Computed values

Cu4MoPt6W (space group I4/mmm, no. 139) / rev-vdW-DF2 (remark: doubtful: it includes the strain energy of another functional's geometry) / energy of mixing from MoPt3Cu2 and WPt3Cu2 in the P4/mmm structure: -1.500 meV/atom
Cd3Mg2S4Se (space group Imm2, no. 44), P substitutional on S (PS) (site 2 of 4), 1 of 20 replaced / r2SCAN+rVV10 / net spin moment of the cell: 1 μB / largest spin moment on one atom: 0.395 μB
I2N2S (space group P21/c, no. 14), free-standing 2D crystal, layer number N = 1 / MS1 (remark: doubtful: it includes the strain energy of another functional's geometry) / formation energy: 0.60 eV per atom
Ir3La2NiP4 (space group P-4m2, no. 115), neutral Ir vacancy (VIr) (5-fold site), 40-atom simulation cell / r2SCAN+SOC / density of states within about 0.4 eV of the Fermi level: 0.463 states/eV per atom
MnSi2 (space group I4/mmm), (001) surface, 7.3 Å film / BLYP+SOC / density of states within about 0.2 eV of the Fermi level: 0.821 states/eV per atom / largest spin moment on one atom: 0.116 μB / largest orbital moment on one atom, in size: 0.003 μB
Hg2InSe (space group C2/m), (110) surface, 7.8 Å film / DFT-PBEsol / mean distance to the nearest neighbour: 2.785 Å / distance between the film's outermost nuclei: 7.459 Å / shortest distance between two atoms: 2.674 Å
Bi2O2Se (space group C2/c, no. 15), (100) surface plane, 8.3 Å thick layer / DFT-PBEsol / ionization potential: 4.47 eV [experiment: Bi2O2Se (I4/mmm): ionisation energy 5.1 eV (n-type, valence band level)]
PtSe4Sn (space group P-3m1, no. 164), Sb substitutional on Sn (SbSn), 1 of 4 replaced / optB88-vdW / density of states within about 0.4 eV of the Fermi level: 0.258 states/eV per atom
FeCo4Ni (space group P3m1), (11-20) surface, 7.4 Å film / HSE12 (remark: doubtful: it includes the strain energy of another functional's geometry) / surface energy: 0.67 J/m²
MgNiTi (space group P4/nmm, no. 129) / hybrid DFT (HSE06) / density of states within about 0.2 eV of the Fermi level: 0.577 states/eV per atom
Fe2GaMn (space group Immm, no. 71), (100) surface plane, 8.8 Å thick layer / hybrid DFT (HSE06) (remark: doubtful: it includes the strain energy of another functional's geometry) / surface energy: 1.41 J/m²
Nb2Pd9V (space group P4/mmm, no. 123) / DFT-PBEsol / density of states within about 0.4 eV of the Fermi level: 0.948 states/eV per atom / spin polarisation near the Fermi level: 48.01 % / largest spin moment on one atom: 2.125 μB
TaGe2 (space group P6222) / DFT (r2SCAN) / density of states within about 0.2 eV of the Fermi level: 0.359 states/eV per atom
BrH3S (space group R3m, no. 160) / DD-r2SCANH / calculated band gap: 6.85 eV
AgInSn (space group F-43m), (110) surface, 11.7 Å film / GAM / work function: 4.04 eV
As4Te3 (space group C2/m, no. 12) / DFT (LDA) / density of states within about 0.4 eV of the Fermi level: 0.211 states/eV per atom